Q: What does r²SCAN+rVV10//rev-vdW-DF2 give for CH2CO adsorbed on Si-terminated CoSi2(111) (remark: the same calculation in rev-vdW-DF2 missed its lab check on binding energies)?
A: The harmonic free energy of adsorption at 10 Pa (200 °C) is -0.62 eV, the harmonic free energy of adsorption at 10 Pa (300 °C) is -0.34 eV and the harmonic free energy of adsorption at 10 Pa (400 °C) is -0.06 eV.

Task: estimate the optB88-vdW//rev-vdW-DF2 result for SiCl4 adsorbed on W(110) (remark: the same calculation in rev-vdW-DF2 missed its lab check on binding energies).
Answer: harmonic free energy of adsorption at 10 Pa (200 °C) 0.57 eV, harmonic free energy of adsorption at 10 Pa (300 °C) 0.80 eV and harmonic free energy of adsorption at 10 Pa (400 °C) 1.03 eV

Task: estimate the optB88-vdW//rev-vdW-DF2 result for CO2(ads) on Al3Sc(111) with Al/Sc termination (remark: the same calculation in rev-vdW-DF2 missed its lab check on binding energies).
Answer: harmonic free energy of adsorption at 10 Pa (200 °C) -0.13 eV, harmonic free energy of adsorption at 10 Pa (300 °C) 0.12 eV and harmonic free energy of adsorption at 10 Pa (400 °C) 0.38 eV

Task: estimate the optB88-vdW//rev-vdW-DF2 result for Hdmap adsorbed on Al-terminated θ-CuAl2(001) (Hdmap: 1-dimethylamino-2-propanol) (remark: the same calculation in rev-vdW-DF2 missed its lab check on binding energies).
Answer: harmonic free energy of adsorption at 10 Pa (200 °C) 0.11 eV, harmonic free energy of adsorption at 10 Pa (300 °C) 0.41 eV and harmonic free energy of adsorption at 10 Pa (400 °C) 0.70 eV